At the r2SCAN level, the (100) ScHfSb surface in #129 (ScHfSb termination above ScHfSb) shows an average surface stress (fxx + fyy)/2 (positive in tension) of 2.2 N/m.
According to r2SCAN+U, the (101) LaV(PO4)2 surface in #5 (4 O termination above P) has an average surface stress (fxx + fyy)/2 (positive in tension) of 2.5 N/m.
According to r2SCAN, the (01-12) LaNi3 surface in #166 (3 Ni termination above La) has an average surface stress (fxx + fyy)/2 (positive in tension) of 2.0 N/m.
According to r2SCAN, the (10-10) surface of NiAs-type VP in P63/mmc (ending in P over 2 V) has an average surface stress (fxx + fyy)/2 (positive in tension) of 0.4 N/m.
According to r2SCAN, the (10-10) hexagonal copper(II) sulphide surface (Cu (out of Cu3S) termination above Cu2S (out of Cu3S) and 4 S) has an average surface stress (fxx + fyy)/2 (positive in tension) of 0.2 N/m.
According to r2SCAN, the (02-21) Ag3AuS2 surface in #155 (S termination above Ag) has an average surface stress (fxx + fyy)/2 (positive in tension) of 0.3 N/m.
At the r2SCAN level, the (110) RuRhZnSn surface in #216 (RuRhZnSn termination above RuRhZnSn) shows an average surface stress (fxx + fyy)/2 (positive in tension) of 3.1 N/m.
According to r2SCAN, the (101) surface of Pt2Si in I4/mmm (ending in Pt over Si) has an average surface stress (fxx + fyy)/2 (positive in tension) of -0.5 N/m.
At the r2SCAN level, the (110) surface of Heusler Co2MnSi in Fm-3m (ending in Co2MnSi over Co2MnSi) shows an average surface stress (fxx + fyy)/2 (positive in tension) of 1.9 N/m.
According to r2SCAN, the (0001) AlB2-type yttrium diboride surface (a half layer of Y termination above 2 B) has an average surface stress (fxx + fyy)/2 (positive in tension) of 3.9 N/m.
At the r2SCAN level, a (001)-oriented surface of Ca2(Se2O5)(SeO3) in #2 (O termination above SeO) shows an average surface stress (fxx + fyy)/2 (positive in tension) of 0.6 N/m.
At the r2SCAN+rVV10 level, the (101) surface of La4N2Se3 in C2/c (ending in N over LaSe) shows an average surface stress (fxx + fyy)/2 (positive in tension) of 0.5 N/m.
At the r2SCAN level, the (001) BaCu8P4 surface in #87 (BaCu8P4 termination above BaCu8P4) shows an average surface stress (fxx + fyy)/2 (positive in tension) of 1.0 N/m.
According to r2SCAN+U, the (010) CoMn(PO4)2 surface in #11 (2 O termination above CoMnP2O4) has an average surface stress (fxx + fyy)/2 (positive in tension) of -0.2 N/m.
At the r2SCAN level, the (10-10) epsilon-NiIn surface (a half layer of NiIn termination above In) shows an average surface stress (fxx + fyy)/2 (positive in tension) of 0.8 N/m.
According to r2SCAN, the (0001) palmierite-type strontium orthovanadate surface (Sr termination above 3 O) has an average surface stress (fxx + fyy)/2 (positive in tension) of 1.0 N/m.
According to r2SCAN, the (110) surface of C in Fd-3m (ending in half a plane of C over C) has an average surface stress (fxx + fyy)/2 (positive in tension) of 1.2 N/m.
At the r2SCAN level, the (001) surface of Co3Sn2 in Pnma (ending in Sn over 3 Co) shows an average surface stress (fxx + fyy)/2 (positive in tension) of 0.4 N/m.
At the r2SCAN level, the (001) HfPdGe surface in #11 (HfPdGe termination above Pd) shows an average surface stress (fxx + fyy)/2 (positive in tension) of 3.3 N/m.
According to r2SCAN, the (100) CoIr4 surface in #87 (a half layer of Co termination above Ir) has an average surface stress (fxx + fyy)/2 (positive in tension) of 2.7 N/m.
According to r2SCAN, the (111) surface of Mg2TaN3 in C2/m (ending in MgTaN2 over N) has an average surface stress (fxx + fyy)/2 (positive in tension) of 1.0 N/m.
At the r2SCAN level, the (111) Cr3Rh surface in #223 (a half layer of Cr termination above Rh) shows an average surface stress (fxx + fyy)/2 (positive in tension) of 0.6 N/m.
At the r2SCAN level, the (11-1) surface of BiRuO4 in C2/c (ending in O over half a plane of Bi and O) shows an average surface stress (fxx + fyy)/2 (positive in tension) of -0.4 N/m.
At the r2SCAN+rVV10 level, the (100) C20H44Li2N4 surface in #2 (H (out of 3 H) termination above 2 H (out of 3 H) and CH) shows an average surface stress (fxx + fyy)/2 (positive in tension) of 0.0 N/m.
According to r2SCAN+rVV10, a (01-18)-oriented surface of tellurantimony (diantimony tritelluride) (Te termination above Sb) has an average surface stress (fxx + fyy)/2 (positive in tension) of 0.1 N/m.
According to r2SCAN+rVV10, the (110) SrSnP surface in #129 (SrSnP termination above SrSnP) has an average surface stress (fxx + fyy)/2 (positive in tension) of 0.6 N/m.
At the r2SCAN+rVV10 level, the (10-1) GeAsTe3 surface in #11 (Te termination above Te and Ge) shows an average surface stress (fxx + fyy)/2 (positive in tension) of 0.2 N/m.
According to r2SCAN, the (001) Ca4In2N surface in #141 (In termination above Ca) has an average surface stress (fxx + fyy)/2 (positive in tension) of 0.2 N/m.
At the r2SCAN level, the (100) HoCu4In surface in #216 (a half layer of Ho termination above 2 Cu) shows an average surface stress (fxx + fyy)/2 (positive in tension) of 1.2 N/m.
According to r2SCAN, the (010) Pt3Cd surface in #65 (a half layer of Pt termination above PtCd) has an average surface stress (fxx + fyy)/2 (positive in tension) of 1.6 N/m.
According to r2SCAN, a (10-10)-oriented surface of sederholmite (nickel monoselenide) (Se termination above 2 Ni) has an average surface stress (fxx + fyy)/2 (positive in tension) of 1.7 N/m.
At the r2SCAN level, the (121) Hf2AlSi2 surface in #71 (Hf termination above Si) shows an average surface stress (fxx + fyy)/2 (positive in tension) of 1.4 N/m.